DFT results

- ilmenite-type ZnTiO3, temperature: 300: Boltzmann equation in the hybrid HSE06 direction-averaged lattice thermal conductivity κ_lat at 300 K from the HSE06 phonon BTE 5.55 W/(m·K), lowest directional lattice thermal conductivity at 300 K from the Boltzmann transport equation with HSE06 4.76 W/(m·K), lattice thermal conductivity anisotropy ratio κ_max/κ_min at 300 K (BTE, HSE06) 1.25, average phonon linewidth as a percentage of frequency at 300 K from a BTE calculation at the HSE06 level 3.48 %, ratio of coherences' conductivity κ_C to total lattice thermal conductivity at 300 K (Boltzmann equation, HSE06) 10.85 %
- orthorhombic Ga2GeO5 (Pnnm), temperature: 300: Boltzmann equation in the hybrid HSE06 direction-averaged lattice thermal conductivity κ_lat at 300 K from the HSE06 phonon BTE 4.29 W/(m·K), lowest directional lattice thermal conductivity at 300 K from the Boltzmann transport equation with HSE06 3.13 W/(m·K), lattice thermal conductivity anisotropy ratio κ_max/κ_min at 300 K (BTE, HSE06) 1.73, average phonon linewidth as a percentage of frequency at 300 K from a BTE calculation at the HSE06 level 3.20 %, ratio of coherences' conductivity κ_C to total lattice thermal conductivity at 300 K (Boltzmann equation, HSE06) 13.41 %
- trirutile LiFe2F6 (P42nm), temperature: 300: Boltzmann equation in the hybrid HSE06 (remark: without scattering by spins) direction-averaged lattice thermal conductivity κ_lat at 300 K from the HSE06 phonon BTE 2.57 W/(m·K), lowest directional lattice thermal conductivity at 300 K from the Boltzmann transport equation with HSE06 2.05 W/(m·K), lattice thermal conductivity anisotropy ratio κ_max/κ_min at 300 K (BTE, HSE06) 1.38
- monoclinic NiVO4 (C2/m), temperature: 300: Boltzmann equation in the hybrid HSE06 (remark: without scattering by spins) direction-averaged lattice thermal conductivity κ_lat at 300 K from the HSE06 phonon BTE 13.38 W/(m·K), lowest directional lattice thermal conductivity at 300 K from the Boltzmann transport equation with HSE06 7.24 W/(m·K), lattice thermal conductivity anisotropy ratio κ_max/κ_min at 300 K (BTE, HSE06) 2.35
- Al2SbAs (I-42d), temperature: 300: Boltzmann equation in the hybrid HSE06+D3 direction-averaged lattice thermal conductivity κ_lat at 300 K from the HSE06 phonon BTE 42.74 W/(m·K), lowest directional lattice thermal conductivity at 300 K from the Boltzmann transport equation with HSE06 40.00 W/(m·K), lattice thermal conductivity anisotropy ratio κ_max/κ_min at 300 K (BTE, HSE06) 1.10, average phonon linewidth as a percentage of frequency at 300 K from a BTE calculation at the HSE06 level 0.25 %, ratio of coherences' conductivity κ_C to total lattice thermal conductivity at 300 K (Boltzmann equation, HSE06) 0.61 %
- SrMg5O6 (C2/m), temperature: 300: Boltzmann equation in the hybrid HSE06 direction-averaged lattice thermal conductivity κ_lat at 300 K from the HSE06 phonon BTE 3.40 W/(m·K), lowest directional lattice thermal conductivity at 300 K from the Boltzmann transport equation with HSE06 2.59 W/(m·K), lattice thermal conductivity anisotropy ratio κ_max/κ_min at 300 K (BTE, HSE06) 1.60, average phonon linewidth as a percentage of frequency at 300 K from a BTE calculation at the HSE06 level 4.87 %, ratio of coherences' conductivity κ_C to total lattice thermal conductivity at 300 K (Boltzmann equation, HSE06) 23.25 %
- BiAsO4 (I41/a), temperature: 300: Boltzmann equation in the hybrid HSE06 direction-averaged lattice thermal conductivity κ_lat at 300 K from the HSE06 phonon BTE 2.02 W/(m·K), lowest directional lattice thermal conductivity at 300 K from the Boltzmann transport equation with HSE06 1.47 W/(m·K), lattice thermal conductivity anisotropy ratio κ_max/κ_min at 300 K (BTE, HSE06) 1.55, average phonon linewidth as a percentage of frequency at 300 K from a BTE calculation at the HSE06 level 3.60 %, ratio of coherences' conductivity κ_C to total lattice thermal conductivity at 300 K (Boltzmann equation, HSE06) 18.55 %
- BeAl2SiN4 (Pc), temperature: 300, grain: 20: Boltzmann equation in the hybrid HSE06 direction-averaged lattice thermal conductivity κ_lat at 300 K from the HSE06 phonon BTE 119.76 W/(m·K), lowest directional lattice thermal conductivity at 300 K from the Boltzmann transport equation with HSE06 106.15 W/(m·K), lattice thermal conductivity anisotropy ratio κ_max/κ_min at 300 K (BTE, HSE06) 1.21, average phonon linewidth as a percentage of frequency at 300 K from a BTE calculation at the HSE06 level 0.21 %, ratio of coherences' conductivity κ_C to total lattice thermal conductivity at 300 K (Boltzmann equation, HSE06) 0.16 %, isotropically averaged κ_ph for 20 nm grains at 300 K at the HSE06 level 16.6 W/(m·K)
- orthorhombic Y3InO6 (Cmc21), temperature: 300: Boltzmann equation in the hybrid HSE06 direction-averaged lattice thermal conductivity κ_lat at 300 K from the HSE06 phonon BTE 3.75 W/(m·K), lowest directional lattice thermal conductivity at 300 K from the Boltzmann transport equation with HSE06 3.15 W/(m·K), lattice thermal conductivity anisotropy ratio κ_max/κ_min at 300 K (BTE, HSE06) 1.55, average phonon linewidth as a percentage of frequency at 300 K from a BTE calculation at the HSE06 level 2.37 %, ratio of coherences' conductivity κ_C to total lattice thermal conductivity at 300 K (Boltzmann equation, HSE06) 12.76 %
- Mn2Ge3O8 (C2/m), temperature: 300: Boltzmann equation in the hybrid HSE06 (remark: without scattering by spins) direction-averaged lattice thermal conductivity κ_lat at 300 K from the HSE06 phonon BTE 10.75 W/(m·K), lowest directional lattice thermal conductivity at 300 K from the Boltzmann transport equation with HSE06 8.04 W/(m·K), lattice thermal conductivity anisotropy ratio κ_max/κ_min at 300 K (BTE, HSE06) 1.68
- TlDyTe2 (R-3m), temperature: 300: Boltzmann equation in the hybrid HSE06 direction-averaged lattice thermal conductivity κ_lat at 300 K from the HSE06 phonon BTE 0.80 W/(m·K), lowest directional lattice thermal conductivity at 300 K from the Boltzmann transport equation with HSE06 0.62 W/(m·K), lattice thermal conductivity anisotropy ratio κ_max/κ_min at 300 K (BTE, HSE06) 1.43, average phonon linewidth as a percentage of frequency at 300 K from a BTE calculation at the HSE06 level 3.80 %, ratio of coherences' conductivity κ_C to total lattice thermal conductivity at 300 K (Boltzmann equation, HSE06) 8.00 %
- tetragonal Ba4Hf3O10 (I4/mmm), temperature: 300: Boltzmann equation in the hybrid HSE06 direction-averaged lattice thermal conductivity κ_lat at 300 K from the HSE06 phonon BTE 3.88 W/(m·K), lowest directional lattice thermal conductivity at 300 K from the Boltzmann transport equation with HSE06 2.44 W/(m·K), lattice thermal conductivity anisotropy ratio κ_max/κ_min at 300 K (BTE, HSE06) 1.89, average phonon linewidth as a percentage of frequency at 300 K from a BTE calculation at the HSE06 level 2.81 %, ratio of coherences' conductivity κ_C to total lattice thermal conductivity at 300 K (Boltzmann equation, HSE06) 13.07 %
- orthorhombic SrPt3O6 (Cmmm), temperature: 300: Boltzmann equation in the hybrid HSE06 direction-averaged lattice thermal conductivity κ_lat at 300 K from the HSE06 phonon BTE 50.47 W/(m·K), lowest directional lattice thermal conductivity at 300 K from the Boltzmann transport equation with HSE06 45.61 W/(m·K), lattice thermal conductivity anisotropy ratio κ_max/κ_min at 300 K (BTE, HSE06) 1.28, average phonon linewidth as a percentage of frequency at 300 K from a BTE calculation at the HSE06 level 0.42 %, ratio of coherences' conductivity κ_C to total lattice thermal conductivity at 300 K (Boltzmann equation, HSE06) 0.30 %
- Gd2HgO4 (P-3m1), temperature: 300: Boltzmann equation in the hybrid HSE06 (remark: without scattering by spins) direction-averaged lattice thermal conductivity κ_lat at 300 K from the HSE06 phonon BTE 5.63 W/(m·K), lowest directional lattice thermal conductivity at 300 K from the Boltzmann transport equation with HSE06 5.57 W/(m·K), lattice thermal conductivity anisotropy ratio κ_max/κ_min at 300 K (BTE, HSE06) 1.03
- trigonal Sr2SCl2 (P-3m1), temperature: 300: Boltzmann equation in the hybrid HSE06+D3 direction-averaged lattice thermal conductivity κ_lat at 300 K from the HSE06 phonon BTE 2.01 W/(m·K), lowest directional lattice thermal conductivity at 300 K from the Boltzmann transport equation with HSE06 1.85 W/(m·K), lattice thermal conductivity anisotropy ratio κ_max/κ_min at 300 K (BTE, HSE06) 1.13, average phonon linewidth as a percentage of frequency at 300 K from a BTE calculation at the HSE06 level 4.21 %, ratio of coherences' conductivity κ_C to total lattice thermal conductivity at 300 K (Boltzmann equation, HSE06) 8.37 %
- Li2CaSiO4 (I-42m), temperature: 300: Boltzmann equation in the hybrid HSE06 direction-averaged lattice thermal conductivity κ_lat at 300 K from the HSE06 phonon BTE 6.52 W/(m·K), lowest directional lattice thermal conductivity at 300 K from the Boltzmann transport equation with HSE06 4.76 W/(m·K), lattice thermal conductivity anisotropy ratio κ_max/κ_min at 300 K (BTE, HSE06) 1.55, average phonon linewidth as a percentage of frequency at 300 K from a BTE calculation at the HSE06 level 2.10 %, ratio of coherences' conductivity κ_C to total lattice thermal conductivity at 300 K (Boltzmann equation, HSE06) 5.78 %